At the LAK level, C on N's site in a stack of amorphous HfO2 and amorphous SiO2 between TiN(001) electrodes with 1.7 more O per nm² (in the electrode's outer plane at interface 1 (with the amorphous HfO2), at a site bonded to 5 Ti, 8.6×10¹³ per cm²) (remark: one site in one model; only its sign was checked against measurements) shows a ΔΦ_B,n (> 0 when the effective work function increases) of -0.01 eV.